Relaxed structures from a DFT study of cyclo[CCHCHCHCH] adsorbed on Si-terminated MnP-type RhSi(011) (axes b < a < c) precovered with 15.2 Si per nm²

They can include metastable forms and reference structures, such as a clean host or a free molecule. Learned potentials proposed many of the starting structures, and made any amorphous part.

A slab (C5H4Rh48Si72), relaxed in rev-vdW-DF2 with the first 48 atoms held:
129
Lattice="13.2151 0 0 -5.5688 11.9845 0 0 0 25" pbc="T T F"
Si 12.645 1.027 6
Si 5.431 1.414 6
Si 7.949 4.023 6
Si 0.735 4.41 6
Si 3.253 7.019 6
Si 9.255 7.406 6
Si -1.443 10.016 6
Si 4.559 10.403 6
Rh 10.353 0.718 6.726
Rh 1.421 2.201 6.726
Rh 5.657 3.714 6.726
Rh 9.94 5.197 6.726
Rh 0.961 6.71 6.726
Rh 5.244 8.194 6.726
Rh -3.735 9.707 6.726
Rh 0.548 11.19 6.726
Rh 3.475 0.243 6.992
Rh 7.711 1.756 6.992
Rh -1.221 3.239 6.992
Rh 3.015 4.752 6.992
Rh 7.298 6.235 6.992
Rh -1.681 7.748 6.992
Rh 2.602 9.231 6.992
Rh 6.838 10.744 6.992
Si 3.701 2.543 7.718
Si 9.702 2.93 7.718
Si -0.995 5.539 7.718
Si 5.006 5.926 7.718
Si 7.524 8.535 7.718
Si 0.31 8.922 7.718
Si 2.828 11.531 7.718
Si -4.386 11.918 7.718
Si 0.161 2.173 8.795
Si 6.162 2.559 8.795
Si 8.68 5.169 8.795
Si 1.466 5.556 8.795
Si 3.984 8.165 8.795
Si -3.23 8.552 8.795
Si -0.712 11.161 8.795
Si 5.289 11.548 8.795
Rh 6.848 0.35 9.521
Rh 11.084 1.863 9.521
Rh 2.152 3.346 9.521
Rh 6.388 4.859 9.521
Rh -2.544 6.343 9.521
Rh 1.692 7.856 9.521
Rh 5.975 9.339 9.521
Rh -3.004 10.852 9.521
Rh 4.228 1.401 9.842
Rh 8.44 2.921 9.814
Rh -0.473 4.398 9.777
Rh 3.755 5.911 9.771
Rh 8.045 7.397 9.791
Rh -0.948 8.914 9.798
Rh 3.369 10.417 9.76
Rh 7.588 11.921 9.785
Si 9.082 0.74 10.483
Si 1.947 1.066 10.526
Si 4.434 3.708 10.498
Si 10.46 4.072 10.477
Si -0.284 6.697 10.519
Si 5.747 7.061 10.507
Si 8.251 9.718 10.453
Si 1.04 10.105 10.453
Si 5.66 0.389 11.643
Si 11.664 0.756 11.575
Si 0.946 3.378 11.576
Si 6.927 3.721 11.634
Si 9.419 6.338 11.591
Si 2.215 6.722 11.551
Si 4.785 9.333 11.604
Si -2.442 9.79 11.649
Rh 2.462 9.04 12.088
Rh -1.348 3.092 12.323
Rh 2.945 4.586 12.316
Rh 7.099 6.051 12.345
Rh 6.791 10.517 12.294
Rh -1.772 7.519 12.354
Rh 8.795 8.508 12.432
Rh 4.12 11.5 12.431
Rh 9.185 4.05 12.535
Rh 3.315 0.081 12.555
Rh 0.67 1.11 12.604
Rh 7.64 1.543 12.566
Rh 4.945 2.574 12.615
Rh 0.291 5.567 12.6
Rh 4.475 7.127 12.605
Rh -0.155 10.048 12.569
Si -2.094 5.327 13.236
Si 10.027 1.782 13.288
Si 2.648 2.385 13.337
Si 5.229 4.883 13.332
Si 0.598 7.862 13.34
Si 6.536 8.262 13.323
Si -4.25 10.81 13.309
Si 1.895 11.123 13.339
Si 2.822 8.202 14.291
Si -0.782 1.928 14.446
Si 6.248 1.361 14.535
Si 1.786 4.531 14.492
Si -0.849 11.444 14.512
Si -0.537 4.222 14.727
Si 3.51 6.047 14.813
Si 7.088 6.123 14.778
Si -2.124 7.609 14.786
Si 6.658 10.39 14.752
Si 2.556 0.4 14.946
Si 8.977 4.767 14.882
Si 9.064 8.69 14.907
Si 4.613 11.443 14.861
Si 8.392 2.492 14.96
Si 4.751 2.979 15.183
Si -0.471 9.205 15.21
Si 2.712 10.249 15.403
Si 10.471 1.546 15.843
Si 2.507 2.616 15.877
Si -2.208 5.489 15.89
Si 6.921 8.232 15.894
Si -4.48 10.787 15.911
Si 5.322 5.099 15.995
C 0.706 9.103 16.65
H 0.603 6.952 17.116
C 1.696 10.142 17.069
C 1.072 7.925 17.281
H 1.343 11.161 17.285
C 2.578 9.469 18.039
C 2.206 8.151 18.131
H 3.394 9.959 18.568
H 2.695 7.39 18.738

A slab (C5H4Rh48Si72), relaxed in rev-vdW-DF2 with the first 48 atoms held:
129
Lattice="13.2151 0 0 -5.5688 11.9845 0 0 0 25" pbc="T T F"
Si 12.645 1.027 6
Si 5.431 1.414 6
Si 7.949 4.023 6
Si 0.735 4.41 6
Si 3.253 7.019 6
Si 9.255 7.406 6
Si -1.443 10.016 6
Si 4.559 10.403 6
Rh 10.353 0.718 6.726
Rh 1.421 2.201 6.726
Rh 5.657 3.714 6.726
Rh 9.94 5.197 6.726
Rh 0.961 6.71 6.726
Rh 5.244 8.194 6.726
Rh -3.735 9.707 6.726
Rh 0.548 11.19 6.726
Rh 3.475 0.243 6.992
Rh 7.711 1.756 6.992
Rh -1.221 3.239 6.992
Rh 3.015 4.752 6.992
Rh 7.298 6.235 6.992
Rh -1.681 7.748 6.992
Rh 2.602 9.231 6.992
Rh 6.838 10.744 6.992
Si 3.701 2.543 7.718
Si 9.702 2.93 7.718
Si -0.995 5.539 7.718
Si 5.006 5.926 7.718
Si 7.524 8.535 7.718
Si 0.31 8.922 7.718
Si 2.828 11.531 7.718
Si -4.386 11.918 7.718
Si 0.161 2.173 8.795
Si 6.162 2.559 8.795
Si 8.68 5.169 8.795
Si 1.466 5.556 8.795
Si 3.984 8.165 8.795
Si -3.23 8.552 8.795
Si -0.712 11.161 8.795
Si 5.289 11.548 8.795
Rh 6.848 0.35 9.521
Rh 11.084 1.863 9.521
Rh 2.152 3.346 9.521
Rh 6.388 4.859 9.521
Rh -2.544 6.343 9.521
Rh 1.692 7.856 9.521
Rh 5.975 9.339 9.521
Rh -3.004 10.852 9.521
Rh 4.228 1.401 9.844
Rh 8.439 2.922 9.811
Rh -0.473 4.398 9.777
Rh 3.755 5.911 9.773
Rh 8.043 7.396 9.791
Rh -0.95 8.912 9.789
Rh 3.37 10.416 9.765
Rh 7.588 11.92 9.784
Si 1.045 10.102 10.437
Si 9.081 0.742 10.485
Si 1.948 1.064 10.527
Si 4.432 3.708 10.501
Si 10.46 4.072 10.477
Si -0.281 6.697 10.517
Si 5.746 7.062 10.507
Si 8.251 9.717 10.457
Si 5.664 0.394 11.642
Si 11.663 0.758 11.576
Si 0.948 3.379 11.578
Si 6.925 3.725 11.634
Si 9.412 6.34 11.589
Si 2.21 6.717 11.554
Si 4.779 9.335 11.607
Si -2.447 9.791 11.65
Rh 2.45 9.03 12.096
Rh -1.347 3.097 12.324
Rh 2.942 4.584 12.323
Rh 7.095 6.054 12.348
Rh -1.772 7.522 12.338
Rh 6.787 10.518 12.294
Rh 8.794 8.512 12.442
Rh 4.12 11.502 12.433
Rh 9.184 4.055 12.532
Rh -0.158 10.062 12.529
Rh 3.317 0.075 12.567
Rh 0.667 1.108 12.594
Rh 7.643 1.552 12.555
Rh 4.943 2.572 12.615
Rh 0.289 5.572 12.603
Rh 4.47 7.128 12.603
Si -2.097 5.332 13.231
Si 10.025 1.785 13.287
Si 2.647 2.371 13.346
Si 5.224 4.883 13.338
Si 6.531 8.264 13.323
Si -4.254 10.816 13.317
Si 1.9 11.121 13.329
Si 0.585 7.878 13.359
Si 2.841 8.233 14.3
Si -0.789 1.916 14.442
Si 6.246 1.341 14.524
Si 1.778 4.521 14.494
Si -0.81 11.394 14.523
Si -0.55 4.215 14.723
Si 6.618 10.4 14.747
Si 3.493 6.053 14.808
Si 7.074 6.124 14.783
Si -2.18 7.6 14.754
Si 8.961 4.763 14.88
Si 9.021 8.694 14.93
Si 4.554 11.438 14.885
Si 2.601 0.369 14.966
Si 8.377 2.489 14.952
Si 4.75 2.965 15.182
Si -0.462 9.118 15.206
Si 2.633 10.265 15.447
Si 10.455 1.547 15.838
Si 2.508 2.597 15.88
Si -2.226 5.49 15.881
Si 6.872 8.235 15.891
Si -4.505 10.801 15.909
Si 5.306 5.093 15.989
C 1.44 10.209 16.859
H 0.856 8.051 17.018
C 0.461 9.078 16.952
C 0.96 11.224 17.664
H 6.966 0.235 17.755
C -0.534 9.511 17.946
H -1.371 8.901 18.284
C -0.24 10.793 18.332
H -0.821 11.401 19.024
